DFT results

Crystal	Symmetry	Method	Remark	Formation energy [eV per atom]
HgInAuAg₅Mg₄	P2/m	PET-MAD-S 1.6 (machine-learned potential)	-	-0.21
Bi₄Mg₂SrBa	I4mm	SOGGA	doubtful: it includes the strain energy of another functional's geometry	-0.63
AuRb₅O₂Te	P4/mmm	MACE-MPA-0 (machine-learned potential)	-	-1.09
Sr₄LiB₃N₆	Im3̄m	LDA	doubtful: it includes the strain energy of another functional's geometry	-1.51